Computed values

## Ru(0001) (clean surface), surface Ru atom (bonded to 9 Ru, and to Mo of the adsorbate; level with the adsorbate-free surface's top heavy atom) beside the adsorbed product of the step MoCl4* → MoCl3* + Cl* (earlier: MoCl5 dissociates at its bond to Cl), coverage 0.99 per nm²
r²SCAN ΔSCF on r²SCAN+rVV10 geometries results
remark: its lab check passed, but had no case like this; the product may have lower forms
core-level Ru 3d5/2 binding energy (from the Fermi level, calibrated to one measured line): 280.04 eV
core-level Ru 3d5/2 binding-energy shift (relative to the substrate's own line): 0.05 eV
initial-state part of the Ru 3d5/2 shift (relative to the substrate's own line): -0.13 eV
final-state (screening) part of the Ru 3d5/2 shift (relative to the substrate's own line): 0.18 eV

## bare RuAl(110) surface, surface Ru atom (bonded to 6 Al and 4 Ru, and to Cl and Nb of the adsorbate; 0.2 Å above the adsorbate-free surface's top heavy atom) beside reacted NbCl5 (split into Cl3Nb (on Al and Ru) and 2 × Cl (on Al and Ru)), coverage 1.00 per nm²
r²SCAN ΔSCF on r²SCAN+rVV10 geometries results
remark: its lab check passed, but had no case like this; its calibration, in a metal, may not carry over; other products may be lower
core-level Ru 3d5/2 binding energy (from the Fermi level, calibrated to one measured line): 279.01 eV